Computed values

Fr2WOCl5 (I4mm) (+2% equibiaxial strain in (001)) was studied in PBEsol (remark: doubtful: the average over energy may be far from the value at the Fermi level itself, and can even change the other way), where its electronic density of states near the Fermi level (within about 0.2 eV) equals 0.513 states/eV per atom.
Within PBEsol+SOC, CoNi2Cu (P4/mmm) (on the lattice of CoPt2Cu) is found to have an electronic density of states near the Fermi level (within about 0.2 eV) of 1.106 states/eV per atom, a largest atomic spin magnetic moment of 1.899 μ_B and a largest orbital moment magnitude on any atom of 0.109 μ_B.
WMoN (P4/nmm) was studied in optB86b-vdW, where its electronic density of states near the Fermi level (within about 0.2 eV) equals 0.421 states/eV per atom.
Ti2AuAg3 (P4mm) was studied in mBEEF, where its electronic density of states near the Fermi level (within about 0.2 eV) equals 0.479 states/eV per atom, its spin polarisation in the vicinity of the Fermi level equals 40.62 % and its largest atomic spin magnetic moment equals 0.686 μ_B.
Within r2SCAN, Hf2ZrAg (P4/mmm) (on the lattice of Hf2NbAg) is found to have an electronic density of states near the Fermi level (within about 0.2 eV) of 1.041 states/eV per atom, a mean Fermi speed of 3.806 10⁵ m/s, an orientationally averaged unscreened plasma frequency of 5.071 eV, an ab-plane unscreened plasma frequency of 5.510 eV, an ωp ∥ c of 4.054 eV and a directionally averaged resistivity–mean free path product of 8.758 10⁻¹⁶ Ω m².
Within rVV10, Hf2TaSe2Te4 (P3m1) is found to have an electronic density of states near the Fermi level (within about 0.2 eV) of 0.419 states/eV per atom, a shear modulus (VRH average) of 22.29 GPa, a Young's modulus (Voigt–Reuss–Hill average) of 54.80 GPa, an elastic stiffness constant C11 of 92.55 GPa, an elastic stiffness constant C12 of 20.43 GPa and an elastic stiffness constant C13 of 12.93 GPa.
Within r2SCAN, MgInCu4 (F-43m) is found to have an electronic density of states near the Fermi level (within about 0.2 eV) of 0.439 states/eV per atom, an orientationally averaged unscreened plasma frequency of 6.913 eV and a directionally averaged resistivity–mean free path product of 8.593 10⁻¹⁶ Ω m².
TaNiGa (I4mm) was studied in LDA, where its electronic density of states near the Fermi level (within about 0.2 eV) equals 0.505 states/eV per atom and its mean Fermi speed equals 4.831 10⁵ m/s.
Mo3Al5 (Fmm2) was studied in HSEsol, where its electronic density of states near the Fermi level (within about 0.2 eV) equals 0.508 states/eV per atom.
Within HSE06, FePt2Cu (P4/mmm) is found to have an electronic density of states near the Fermi level (within about 0.2 eV) of 0.396 states/eV per atom, a spin polarisation in the vicinity of the Fermi level of -39.03 % and a largest atomic spin magnetic moment of 3.585 μ_B.
Sr2Mg2PdPtSi4 (C222) (+2.25% biaxial strain in the (100) plane) was studied in r2SCAN, where its electronic density of states near the Fermi level (within about 0.2 eV) equals 0.308 states/eV per atom, its E(ε) − E(0) equals 10.32 meV per atom and its mean biaxial stress (tension positive) equals 3.679 GPa.
Mg2Pd2Al (Immm) was studied in r2SCAN+SOC, where its electronic density of states near the Fermi level (within about 0.2 eV) equals 0.356 states/eV per atom.
Heusler ScCu2In (Fm-3m) ((001) plane strained biaxially by +2%, remaining dimensions unchanged) was studied in r2SCAN, where its electronic density of states near the Fermi level (within about 0.2 eV) equals 0.362 states/eV per atom, its mean Fermi speed equals 6.169 10⁵ m/s, its E(ε) − E(0) equals 9.145 meV per atom and its mean biaxial stress (tension positive) equals 4.274 GPa.
Within LDA, Ga4AlN4Sb (R3m) is found to have an electronic density of states near the Fermi level (within about 0.2 eV) of 0.118 states/eV per atom.
WNi3Ga2 (P4/mmm) was studied in HSE06, where its electronic density of states near the Fermi level (within about 0.2 eV) equals 0.430 states/eV per atom, its shear modulus (VRH average) equals 69.34 GPa, its Young's modulus (Voigt–Reuss–Hill average) equals 187.0 GPa, its elastic stiffness constant C11 equals 276.8 GPa, its elastic stiffness constant C12 equals 163.2 GPa and its elastic stiffness constant C13 equals 188.1 GPa.
Within r2SCAN+SOC, VZnGa2 (P4/mmm) is found to have an electronic density of states near the Fermi level (within about 0.2 eV) of 0.514 states/eV per atom, a largest atomic spin magnetic moment of 1.240 μ_B and a largest orbital moment magnitude on any atom of 0.027 μ_B.